First-principles data

Pt(111)/w-Al₀.₆₇Sc₀.₃₃N(0001)/Pt(111) capacitor in short circuit, 8 cation planes thick, ordered alloy with zigzag chains of the rarer cation, fcc Pt strained to fit the film, abrupt single-domain model, with Sc in place of all the outermost cations at its top interface
functional: LDA on r2SCAN+rVV10 geometries
remark: not checked against measurements; a band edge may be pinned at the Fermi level; such voltages were far off in lab checks, mostly with the wrong sign
built-in potential difference at zero D field (electron SBH, top minus bottom): 0.57 V

β-Si₃N₄, vacancy–O defect pair (VN–ON), 3-fold Si-coordinated N site (mean distance 1.73 Å) and 3-fold Si-coordinated N site (mean distance 1.74 Å), total magnetic moment 0 μB for q = 0 and 1 μB for q = -1, metastable configuration for q = -1
functional: DFT (r2SCAN)
remark: such values missed their lab check
emission FWHM at 0 K for hole capture in charge state -1: 0.58 eV

GaAs, vacancy–Se defect pair (VGa–SeAs), q = -1, S = 1/2, approximate Cs symmetry
functional: PBEsol on HSE06 geometries
remark: probably depends on the cell's size
net spin magnetization summed over all As sites: 0.81 electrons
net spin magnetization summed over all Ga sites: 0.18 electrons
net spin magnetization summed over all Se sites: 0.01 electrons

Si-Si bond cleavage in SiH(NH₂)₂-SiH₃ by HF in aqueous solution (Si-rich SiN_x cluster model), 3 additional explicit water molecules, 1 M etchant, associative mechanism
functional: r2SCAN-D4/SMD//B3LYP-D4
remark: this method missed its lab check
free energy of the pre-reaction complex with respect to the isolated reactants at 25 °C: 2.3 kJ mol⁻¹
G(TS1) − G(separated reactants) for Si–F formation at 25 °C: 6.6 kJ mol⁻¹
free energy of intermediate 1 (adduct) at 25 °C with respect to the separated reactants: -45.3 kJ mol⁻¹
G_rel of intermediate 2 (adduct, 25 °C, reference: reactants at infinite separation): -1.5 kJ mol⁻¹
relative Gibbs energy of the third transition state (Si-O bond formation, 25 °C, separated reactants = 0): 6.0 kJ mol⁻¹
Gibbs free energy of the third intermediate (adduct) relative to the separated reactants at 25 °C: -67.4 kJ mol⁻¹

IrSi (Pnma), substitutional Ta on the Ir site (TaIr), chemical potentials bounded by the elemental phases or spontaneous vacancy formation, competing compounds not considered
functional: optB86b-vdW on r2SCAN geometries
remark: not checked against measurements
solution energy of Ta under Ir-rich conditions, relative to bulk Ta: 0.70 eV
solution energy of Ta under Si-rich conditions, relative to bulk Ta: -0.59 eV

m-HfO₂, Sc–C defect pair (ScHf–CO), charge 0, spin 1/2, on the O site with 3 Hf at a mean 2.08 Å, about C1 symmetry, nucleus: C with 1 O at 1.39 Å, 2 Hf at 2.25 to 2.49 Å and 1 Sc at 2.29 Å, part of the defect and with the most spin
functional: r2SCAN on HSE06 geometries
atomic spin population (Voronoi partitioning): 0.642 electrons

amorphous In-Ga-Zn oxide (In:Ga:Zn = 1:2:1), O atom (bonded to 1 Ga and 2 Zn; 3.94 Å from the defect) at an O vacancy (charge +2; the missing O was bonded to 1 In, 1 Ga and 1 Zn; nearest metals Zn at 2.5 Å, In at 2.8 Å, Ga at 2.9 Å, Ga at 3.2 Å and Zn at 3.3 Å)
functional: DFT (r2SCAN)
remark: not checked against measurements; a learned potential made the glass; without the cell's charged background, about 0.2 eV higher per unit of positive charge; with the core hole its sign may differ
initial-state O 1s core-level shift (CLS) from the mean O binding energy in the defect-free film: -0.57 eV
initial-state contribution to the O 1s binding energy shift, referenced to the same atom with no defect present: -0.01 eV

amorphous In-Zn-O with In:Zn = 1:3, O atom (of a hydroxyl; neighbours Zn at 1.99 Å (which has 4 O), Zn at 1.99 Å (4 O), Zn at 1.99 Å (4 O); H at 1.033 Å; 1.03 Å from the defect) at interstitial H (charge +1; as a hydroxyl; nearest metals Zn at 2.4 Å, Zn at 2.4 Å, Zn at 2.5 Å, Zn at 2.5 Å and In at 3.0 Å)
functional: DFT (r2SCAN)
remark: not checked against measurements; a learned potential made the glass; includes a lasting rearrangement of the glass; without the cell's charged background, about 0.2 eV higher per unit of positive charge; with the core hole its sign may differ
initial-state O 1s core-level shift (CLS) from the mean O binding energy in the defect-free film: 0.34 eV
initial-state contribution to the O 1s binding energy shift, referenced to the same atom with no defect present: 0.53 eV

MgO, Ti–Al defect pair (TiMg–AlMg), charge 0, spin 3/2, about C2v symmetry, nucleus: O with 5 Mg at 2.00 to 2.10 Å and 1 Ti at 2.23 Å, 2.23 Å from the atom with the most spin, mean of 2 alike, the lower in isotropic coupling's size of 2 such
functional: hybrid DFT (HSE06)
¹⁷O hyperfine coupling (Axx + Ayy + Azz)/3: -1.66 MHz
anisotropic ¹⁷O hyperfine coupling constant b (A∥ = a + 2b): 1.23 MHz
electric quadrupole interaction constant eQV_zz/h of O-17: -0.12 MHz
atomic spin population (Voronoi partitioning): 0.070 electrons
l = 1 component of the spin population in the atom's PAW sphere: 0.014 electrons

amorphous Ga-Zn oxide (Ga:Zn = 2:1), Ga atom (bonded to 4 O; 3.63 Å from the defect) at an O vacancy (charge 0; the missing O was bonded to 2 Ga and 1 Zn; nearest metals Ga at 1.4 Å, Ga at 1.7 Å, Zn at 2.3 Å, Ga at 3.1 Å and Ga at 3.1 Å)
functional: LAK on r2SCAN geometries
remark: such values missed their lab check; a learned potential made the glass
⁷¹Ga quadrupolar coupling constant C_Q: -17.2 MHz

a 2-atom Fe cluster on Si(111), with one CH3 on each top Si atom, lowest flat-lying form
functional: r2SCAN+rVV10
remark: an atom lies within the surface; the lowest form lies wholly beneath the top layer; the flat form isn't level
minimum Fe–Fe distance within the cluster: 2.57 Å
closest contact with a surface Si atom: 2.34 Å
total Bader charge of the cluster: 0.34 e
μ_spin(cluster), Hirshfeld: 0.0 μ_B
E_adh (vs. isolated cluster at its as-adsorbed geometry, positive if bound): 5.02 eV

4H-SiC, C–Ti defect pair (Cᵢ–Ti(Si)), 4H polytype, charge -2, on the Si site with 4 C at 1.88 to 1.89 Å and the C site with 4 Si at 1.88 to 1.90 Å, atom: C with 1 C at 1.46 Å, 2 Si at 1.73 to 1.85 Å and 1 Ti at 1.96 Å, part of the defect
functional: PBEsol ΔSCF on r2SCAN geometries
remark: such values missed their lab check; less sure, as charge may have moved towards the hole
C 1s binding energy minus its site-averaged value in the defect-free lattice: -2.19 eV

gaseous Cr(C2H4)(CO)3, name: tricarbonyl(ethylene)chromium
functional: ωB97M-V//ωB97X-D3(BJ)
remark: not checked against measurements; a ground state's spin is unsure
adiabatic ionisation potential (AIP): 5.89 eV

amorphous In-Zn-O with In:Zn = 5:1, Zn atom (bonded to 4 O at 1.91 to 2.09 Å), quenched structure 3, no defects
functional: LAK on r2SCAN geometries
remark: such values missed their lab check; a learned potential made the glass
nuclear quadrupole coupling constant C_Q of ⁶⁷Zn: -25.7 MHz

the reaction EtCpH* → (EtCp)* + H* on Al-terminated NiAl(100), EtCpH: 1-ethylcyclopentadiene
functional: harmonic transition-state theory on RPBE//rev-vdW-DF2
decadic logarithm of the forward rate coefficient in s⁻¹ at 200 °C: 6.3
decadic logarithm of the forward rate coefficient in s⁻¹ at 300 °C: 7.7
decadic logarithm of the forward rate coefficient in s⁻¹ at 400 °C: 8.7
log₁₀(k_−1/s⁻¹), reverse step, per site with θ = 1 for each reacting adsorbate, T = 300 °C: 3.6
log10 of the reactive sticking probability at 300 °C: -0.4

pristine Ru(0001) slab, gain peak (mostly the C-H stretch of CH3 bonded to N) in the infrared difference spectrum (after less before, reacting groups only, field normal to the surface, 20 cm-1 line width) of the step Ti(NMe2)4 → Ti(NMe2)3* + NMe2*, 1.0 nm² per periodic cell
functional: r2SCAN+rVV10
remark: not checked against measurements; the product may have lower forms
IR intensity gain per cell, expressed as a single line of equal peak height: 1.1 km/mol

amorphous In-Ga-O with In:Ga = 1:2, O vacancy holding one H (charge 0; with one electron trapped on metals)
functional: LAK on r2SCAN geometries
remark: not checked against measurements; a learned potential made the glass; such forms are almost never the stable ones; some sites may ionize in a larger cell; some sites have a separate and much higher structure than the next lower charge's
second-moment width √M2 of the whole EPR spectrum from In, Ga and H hyperfine couplings (mean value for 22 sites): 286.2 mT
standard deviation σ of the entire electron paramagnetic resonance spectrum due to indium, gallium and hydrogen hyperfine splittings, smallest of 22 sites: 72.2 mT
highest root-mean-square width of the overall ESR hyperfine envelope from In, Ga and H nuclei among 22 sites: 953.0 mT
1σ spread over 22 sites in the rms width of the full EPR spectrum due to In, Ga and H hyperfine splittings: 268.7 mT

diamond(111), with one H on each top C atom, after adsorbing 2.3 H per nm², reaction H(g) → H(surface), 0.88 nm² slab cell
functional: RPBE//r2SCAN+rVV10
remark: r2SCAN+rVV10 missed its lab check on metals; a rebuilt layer, which a real surface needn't reach
average ΔE of reaction over the coverage range from zero to the present coverage: -1.13 eV

adsorbed H₂ on bare Pd(111), molecular adsorbate, areal density 0.95 nm⁻²
functional: rev-vdW-DF2
remark: at best metastable, as a reacted form is lower in r2SCAN+rVV10
shortest bond from adsorbate H to surface Pd: 1.77 Å

pre-reactive complex for the oxidative addition reaction Ru(CH₂CHCHCH₂)(CO)₂ + H₂O → RuH(CH₂CHCHCH₂)(OH)(CO)₂ in the gas phase, in the singlet electronic state
functional: r2SCAN-D4//ωB97X-D3(BJ)
remark: not checked against measurements
H(298 K) − ΣH(free reactants, 298 K): -57.2 kJ mol⁻¹

defect complex of an oxygen vacancy and an added chlorine atom near the a-HfO₂/a-SiO₂ heterointerface, z = 5.5 Å into amorphous HfO₂, with z = 0 at interface 1
functional: hybrid DFT (HSE06)
remark: one site in one model; a lower structure may be missing; not checked against measurements
binding energy Eb referenced to an isolated Cl atom, positive for a bound state, with the defect charge unchanged at +2: 0.81 eV
binding energy Eb referenced to an isolated Cl atom, positive for a bound state, for the Fermi level at the middle of the amorphous HfO₂ band gap: 3.10 eV

2H-MoS₂, O–F defect pair (OS–FS), 2H polytype, at the measured lattice, charge -1, Cs symmetry, local vibrational mode: the highest of 4
functional: hybrid DFT (HSE06)
harmonic frequency ω: 535 1/cm

Ge (Fd3̄m), lead replacing germanium at the Shockley partial of 30° character, Burgers vector 1/6⟨112⟩, line along ⟨110⟩, glide plane (111), core structure: glide set, with its core atoms paired along the line, one defect per 16.1 Å of line
functional: HSE06 on r2SCAN geometries
remark: not checked against measurements; an electronic state is unsure
stable q (core site, EF − EV = Eg/2): 0.00 e
thermodynamically stable defect charge state in bulk, midgap Fermi level: 0.00 e

gas-phase abstraction pathway from Sn(CH₃)₄ + Cl to Sn(CH₂)(CH₃)₃ + HCl
functional: transition-state theory with Eckart tunneling on PBE0-D3(BJ)//ωB97X-D3(BJ)
log10(k∞/cm³ molecule⁻¹ s⁻¹) at 100 °C: -9.4
log10(k∞/cm³ molecule⁻¹ s⁻¹) at 200 °C: -9.3
log10(k∞/cm³ molecule⁻¹ s⁻¹) at 300 °C: -9.3
log10(k∞/cm³ molecule⁻¹ s⁻¹) at 400 °C: -9.3